Simulation summary

formula & space group & system & theory & remark & result \\
\hline
gas-phase dissociative electron attachment e⁻ + SbCl2(NEtMe) → SbCl(NEtMe) + Cl⁻ & - & - & CCSD(T)//ωB97X-D3(BJ) & not checked against measurements & thermochemical threshold at 0 K -0.02 eV \\
a shorted capacitor of polar (Pca21) Hf0.5Zr0.5O2 (001) between Mo(110) electrodes & - & 8 cation planes thick, ordered alloy, bcc Mo strained to fit the film, single domain, polarization counted from cubic fluorite, with Ge in place of all the outermost cations at its top interface, polarized away from the top interface, at the interface that the polarization points toward & r²SCAN+rVV10 & not checked against measurements; an interface reacted; the film became distorted at an interface; the film reconstructed here & interfacial separation (outermost film cations to first electrode plane) 2.62 Å; vertical buckling in the electrode's terminating layer at the interface 0.32 Å; σ$_{Bader}$ (electrode half next to the interface) 0.58 e/nm²; mean Bader charge q$_{Bader}$ of the film's outermost O -1.26 e; max. height of film O above the film's terminating cation layer 1.10 Å \\
overall reaction Ni(PF$_{3}$)$_{4}$(g) + 2 SiH$_{3}$N(CH$_{3}$)$_{2}$(g) = NiSi$_{2}$(s) + 2 HN(CH$_{3}$)$_{2}$(g) + 4 PF$_{3}$(g) + 2 H$_{2}$(g) & - & - & r²SCAN+rVV10//rev-vdW-DF2 & this method missed its lab check, putting depositions too far uphill & ΔE$_{rxn}$ (electronic) 1.73 eV; reaction Gibbs energy at 200 °C with all gaseous species at partial pressures of 1 bar -1.79 eV; reaction Gibbs energy at 300 °C with all gaseous species at partial pressures of 1 bar -2.47 eV; reaction Gibbs energy at 400 °C with all gaseous species at partial pressures of 1 bar -3.15 eV \\
gaseous LaMe & - & name: methyllanthanum & binary-encounter-Bethe (BEB) theory on Hartree-Fock orbitals with an ωB97M-V threshold & not checked against measurements; its ionization threshold is unsure & σ$_{ion}$ (total, electron impact, 8 eV) 3.22 Å² \\
Ta$_{4}$N$_{5}$ & #87 & F trapped at a vacancy of Ta & RPBE on rescaled r²SCAN geometries & not checked against measurements & log10 of the vacancy concentration per host atom required to trap 50% of the F at 100 °C -15.1; log10 of the vacancy concentration per host atom required to trap 50% of the F at 400 °C -8.5; log10 of the vacancy concentration per host atom required to trap 50% of the F at 800 °C -5.4 \\
monoclinic HfO$_{2}$(001) sandwiched between TiN(111) electrodes & - & O atom (bonded to 2 Hf at 2.15 to 2.17 Å and 3 Ti at 2.15 to 2.42 Å; 3.1 Å from the defect's centre; 1.4 Å outside the electrode's outer plane) at interstitial N (1.4 Å outside the electrode's outer plane) in a stack & r²SCAN ΔSCF & atoms' shifts narrowly missed their lab check; one small model of the interface; the oxide's binding energies are probably too high & Fermi-level-referenced O 1s binding energy (calibrated with one measured line) 531.80 eV \\
bare β-Mo2N(001) & - & ordered monolayer of the amine C18H39N (R-NH2 → RNH2*, R = octadecyl), 5.54 molecules per nm², 1 per cell & rev-vdW-DF2 & not checked against measurements; r2SCAN+rVV10's magnetism here may be an artefact & WF of the uncoated surface 4.14 eV \\
adsorbed Ti2 cluster on an α-cristobalite SiO$_{2}$(101) slab with areal densities of 2.4 nm⁻² for OSi(CH3)3 and 2.4 nm⁻² for OH & - & best structure from the search, no reaction with the substrate & r²SCAN+rVV10 & this method missed its lab check; may include a change of the surface itself; an atom lies within the surface; rests on an intact structure that is metastable against reacting with the surface; the flat form may be barely stable, or a saddle & average adatom–adatom binding energy per atom of the cluster, isolated-adatom reference (positive = attractive) 1.20 eV; energy cost of splitting off one atom as an isolated adatom 2.41 eV; E/atom above the bulk metal 2.89 eV; energy released per atom on forming the adsorbed cluster from free gas-phase atoms (positive if exothermic) 1.99 eV \\
hydrogen-passivated Si(100)-2×1 surface with one H bonded to each dimer Si atom & - & reaction Si-H* + TaF5 → Si-TaF4* + HF (ligand exchange on a hydrogen-ended surface), simulation cell of area 1.18 nm² & HSE06-D3(BJ)//r²SCAN+rVV10 & not checked against measurements & E(pre-reaction complex) − E(surface) − E(gas-phase reactant) -0.65 eV; reaction energy with reactants and products at infinite separation 0.86 eV; reaction energy from isolated reactants to adsorbed products (before desorption) 0.65 eV; energy change on desorption of the product molecule (adsorbed → gas) 0.21 eV \\
monoclinic ZrO$_{2}$ & #14 & pair made of a nitrogen substitutional on oxygen and an yttrium substitutional on zirconium (NO–YZr), charge -1, spin 1/2, on the O site with 4 Zr at a mean 2.21 Å, about C1 symmetry, nucleus: O with 4 Zr at 2.14 to 2.34 Å, 2.62 Å from the atom with the most spin & PBEsol on HSE06 geometries & this charge is never the stable one & ¹⁷O hyperfine coupling (A$_{xx}$ + A$_{yy}$ + A$_{zz}$)/3 -11.4 MHz; anisotropic ¹⁷O hyperfine coupling constant b (A∥ = a + 2b) -7.08 MHz; ¹⁷O NQCC -0.80 MHz; atomic spin population (Voronoi partitioning) 0.044 electrons \\
hydroxylated monoclinic HfO2(-111), with 2.3 terminal OH and 2.3 bridging OH per nm² & - & band of the Hf-O stretch of O bonded to three Hf and Si (one mode per cell) at the reacting site after the step O-H* + Si(nPr)Cl3 → O-Si(nPr)Cl2* + HCl, 1.3 nm² cell & r²SCAN+rVV10 & such values missed their lab check in r2SCAN+rVV10; the product may have lower forms; less sure, as it couples to atoms that were held & harmonic normal-mode frequency 450 cm-1; harmonic frequency with H replaced by D 443 cm-1 \\
single silicon atom on a suspended single-layer 1H-WS$_{2}$ membrane with one sulfur atom missing from its upper side & - & - & transition-state theory on rev-vdW-DF2 on r²SCAN+rVV10 geometries & not checked against measurements; bonds of the sheet break open; the atom probably desorbs more easily than it passes; assumes that the spin changes freely; rough, by a factor of ten or more; no tunnelling & log10 k$_{pen}$ (s⁻¹), from where it lands from above, 25 °C -60.8; log10 k$_{pen}$ (s⁻¹), from where it lands from above, 400 °C -20.0 \\